DFT results

Within DFT-PBEsol, BaSbAsO6 (P-31m, no. 162) is found to have an average volume per atom of 14.8 Å³/atom.

Within DFT-PBEsol, barium iridium oxide (Ba3IrO6) (C2/m, no. 12) (+1.2% biaxial strain parallel to (010)) is found to have an average volume per atom of 16.6 Å³/atom.

intermetallic Sr4CuAuBi2 (P4/mmm, no. 123) was studied in MN15, where its average volume per atom equals 31.7 Å³/atom.

Within DFT-PBEsol, Ti2SiMoC4 (P3m1, no. 156) is found to have an average volume per atom of 12.1 Å³/atom.

lanthanum silver bismuth fluoride (LaAgBiF) (P4/nmm, no. 129) was studied in DFT-HSE06, where its average volume per atom equals 22.3 Å³/atom.

N (P21, no. 4) (at p = 2 GPa) was studied in r2SCAN+D3(BJ), where its average volume per atom equals 15.7 Å³/atom.

Within rev-vdW-DF2, tantalum tungsten tin sulfide (TaW2SnS8) (P3m1, no. 156) (uniaxial strain ε = +2% along [11-20]) is found to have an average volume per atom of 19.5 Å³/atom.

barium lanthanum lead oxide (BaLa2PbO6) (R-3, no. 148) was studied in MACE-MPA-0 (machine-learned potential), where its average volume per atom equals 18.5 Å³/atom.

SrRhO6Br (P312) was studied in SevenNet-0+D3(BJ) (machine-learned potential), where its average volume per atom equals 14.1 Å³/atom.

Within DFT-r2SCAN, CsMoTeO6 (P312) is found to have an average volume per atom of 18.2 Å³/atom.

Within DFT-PBEsol, intermetallic CoPt5 (Amm2, no. 38) is found to have an average volume per atom of 14.5 Å³/atom.

Within DFT (LDA), intermetallic CaCrRh2 (P4/mmm, no. 123) (at p = 9 GPa) (remark: doubtful) is found to have an average volume per atom of 14.2 Å³/atom.

Within SevenNet-0 (machine-learned potential), potassium copper gold chloride (K2CuAuCl6) (I4/mmm, no. 139) is found to have an average volume per atom of 27.0 Å³/atom.

magnesium cadmium hafnium oxide (MgCdHfO4) (Imma, no. 74) was studied in MACE-MPA-0 (machine-learned potential), where its average volume per atom equals 13.2 Å³/atom.

Within MACE-MPA-0 (machine-learned potential), lithium scandium osmium oxide (LiSc2OsO6) (P21/c, no. 14) (+0.5% biaxial strain parallel to (001)) is found to have an average volume per atom of 10.7 Å³/atom.

intermetallic Sc2Cd (I4/mmm, no. 139) was studied in MACE-MPA-0 (machine-learned potential), where its average volume per atom equals 23.4 Å³/atom.